Task: estimate the ωB97X-D3(BJ) result for the product complex for the gas-phase ligand-exchange reaction Hf(CH3O)4 + Zn(C2H5)2 → Hf(C2H5)(CH3O)3 + Zn(C2H5)(CH3O) (singlet state).
Answer: entropy change from the isolated reactants at 298 K and 1 bar -185.5 J/(mol K), r(O–Zn) for the extra bond linking the two reactants 1.98 Å, Mayer bond index of the additional O–Zn bond joining the two reactants 0.37 and q_Hirshfeld (first reactant fragment) -0.08 e

Q: What does ωB97X-D3(BJ) give for the post-reactive complex in the gas-phase abstraction reaction of Ti(CH3)Cl3 with CH3 to give Ti(CH3)Cl2 and CH3Cl (doublet spin state)?
A: The entropy change from the isolated reactants at 298 K and 1 bar is -115.4 J/(mol K), the q_Hirshfeld (first reactant fragment) is -0.19 e and the Nα − Nβ on the first reactant fragment is 0.99.

Q: What does ωB97X-D3(BJ) give for a gas-phase ligand-exchange intermediate (reactants ScBr3 + Al(C2H5)3, products Sc(C2H5)Br2 + Al(C2H5)2Br) (singlet state, after bond formation but before bond cleavage)?
A: The entropy change from the isolated reactants at 298 K and 1 bar is -191.3 J/(mol K), the r(Sc–C) for the extra bond linking the two reactants is 2.59 Å, the Mayer bond index of the additional Sc–C bond joining the two reactants is 0.20, the r(Sc–H) for the extra bond linking the two reactants is 2.20 Å, the Mayer bond index of the additional Sc–H bond joining the two reactants is 0.13 and the q_Hirshfeld (first reactant fragment) is -0.12 e.

Q: What does ωB97X-D3(BJ) give for the product complex for the gas-phase ligand-exchange reaction MoH3Cl2 + SiH4 → MoH4Cl + SiH3Cl (doublet spin state)?
A: The entropy change from the isolated reactants at 298 K and 1 bar is -141.0 J/(mol K), the r(Mo–Si) for the extra bond linking the two reactants is 2.47 Å, the Mayer bond index of the additional Mo–Si bond joining the two reactants is 0.67, the Mo–H bond length for the shorter additional bond between the two reactants is 1.89 Å, the Mayer bond order of the shorter additional Mo-H bond between the two reactants is 0.30 and the r(Mo-H) for the longer additional inter-reactant bond is 2.19 Å.

Q: What does ωB97X-D3(BJ) give for the reactant complex of the gas-phase reaction Mo(MeCp)(CO)(NO) + C6H5OH → MoH(OC6H5)(MeCp)(CO)(NO) (singlet; second reactant: a molecular model of a phenolic hydroxyl; surface modeled: an oxidised carbon mask, or a resist)?
A: The entropy change from the isolated reactants at 298 K and 1 bar is -192.3 J/(mol K), the Mo–C bond length for the shorter additional bond between the two reactants is 2.32 Å, the Mayer bond order of the shorter additional Mo-C bond between the two reactants is 0.56, the r(Mo-C) for the longer additional inter-reactant bond is 2.38 Å, the Mayer BO (Mo-C, longer additional reactant–reactant bond) is 0.52 and the q_Hirshfeld (first reactant fragment) is 0.04 e.

Q: What does ωB97X-D3(BJ) give for an intermediate of the gas-phase ligand exchange Si(OCH3)4 + SiH3N(CH3)2 → Si(N(CH3)2)(OCH3)3 + SiH3OCH3 (singlet state, after bond formation but before bond cleavage)?
A: The entropy change from the isolated reactants at 298 K and 1 bar is -222.2 J/(mol K) and the q_Hirshfeld (first reactant fragment) is -0.10 e.

Task: estimate the ωB97X-D3(BJ) result for the product complex of the gas-phase ligand exchange Ni(CH2CHCH2)Cp + SiH2I2 → NiCpI + SiH2ICH2CHCH2 (singlet state).
Answer: entropy change from the isolated reactants at 298 K and 1 bar -183.9 J/(mol K) and q_Hirshfeld (first reactant fragment) 0.19 e

Q: What does ωB97X-D3(BJ) give for the reactant complex of the gas-phase abstraction Pt(acac)2 + NH2 → Pt(CH3C(O)CHC(CH2)O)(acac) + NH3 (doublet; acac: acetylacetonate)?
A: The entropy change from the isolated reactants at 298 K and 1 bar is -90.7 J/(mol K), the q_Hirshfeld (first reactant fragment) is 0.04 e and the Nα − Nβ on the first reactant fragment is 0.02.

Task: estimate the ωB97X-D3(BJ) result for the reactant complex of the gas-phase protolysis Pt(MeCp)(CH3)(OH)2 + H2O → Pt(MeCp)(OH)3 + CH4 (singlet).
Answer: entropy change from the isolated reactants at 298 K and 1 bar -135.9 J/(mol K) and q_Hirshfeld (first reactant fragment) 0.10 e

Q: What does ωB97X-D3(BJ) give for the reactant complex of the gas-phase abstraction Rh(Me-amd)(CO)2 + O → Rh(CH3NC(CH2)NCH3)(CO)2 + OH (triplet; Me-amd: N,N'-dimethylacetamidinate)?
A: The entropy change from the isolated reactants at 298 K and 1 bar is -127.6 J/(mol K), the r(Rh–O) for the extra bond linking the two reactants is 2.10 Å, the Mayer bond index of the additional Rh–O bond joining the two reactants is 0.81, the q_Hirshfeld (first reactant fragment) is 0.34 e and the Nα − Nβ on the first reactant fragment is 0.75.

Task: estimate the ωB97X-D3(BJ) (ωB97X-V for some structures) result for the product complex for the gas-phase ligand-exchange reaction WH3(O)F + SiH4 → WH4(O) + SiH3F (singlet state).
Answer: entropy change from the isolated reactants at 298 K and 1 bar -139.4 J/(mol K)

Q: What does ωB97X-D3(BJ) give for the product complex of the gas-phase ligand exchange VCl4 + Al(C2H5)3 → V(C2H5)Cl3 + Al(C2H5)2Cl (doublet)?
A: The entropy change from the isolated reactants at 298 K and 1 bar is -191.8 J/(mol K), the r(V–C) for the extra bond linking the two reactants is 2.42 Å, the Mayer bond index of the additional V–C bond joining the two reactants is 0.26, the r(V–H) for the extra bond linking the two reactants is 2.05 Å, the Mayer bond index of the additional V–H bond joining the two reactants is 0.18 and the r(Cl–Al) for the extra bond linking the two reactants is 2.29 Å.

Task: estimate the ωB97X-D3(BJ) result for the reactant complex of the gas-phase reaction Hf(N(CH3)2)4 + C6H5OH → Hf(OC6H5)(N(CH3)2)3 + HN(CH3)2 (singlet; second reactant: a molecular model of a phenolic hydroxyl; surface modeled: an oxidised carbon mask, or a resist).
Answer: entropy change from the isolated reactants at 298 K and 1 bar -189.0 J/(mol K) and q_Hirshfeld (first reactant fragment) 0.06 e

Task: estimate the ωB97X-D3(BJ) result for the product complex of the gas-phase protolysis Pt(CH3)3Cp + CH3OH → Pt(CH3O)(CH3)3 + CpH (singlet state).
Answer: entropy change from the isolated reactants at 298 K and 1 bar -180.6 J/(mol K) and q_Hirshfeld (first reactant fragment) 0.26 e

Task: estimate the ωB97X-D3(BJ) result for the reactant complex of the gas-phase protolysis ScBr3 + H2O2 → Sc(OOH)Br2 + HBr (singlet).
Answer: entropy change from the isolated reactants at 298 K and 1 bar -146.1 J/(mol K) and q_Hirshfeld (first reactant fragment) -0.21 e

Task: estimate the ωB97X-D3(BJ) result for the post-reactive complex in the gas-phase abstraction reaction of Ta(CH3O)5 with NH2 to give Ta(CH3O)4(HCHO) and NH3 (doublet spin state).
Answer: entropy change from the isolated reactants at 298 K and 1 bar -142.2 J/(mol K), r(Ta–N) for the extra bond linking the two reactants 2.37 Å, Mayer bond index of the additional Ta–N bond joining the two reactants 0.42, q_Hirshfeld (first reactant fragment) -0.09 e and Nα − Nβ on the first reactant fragment 0.98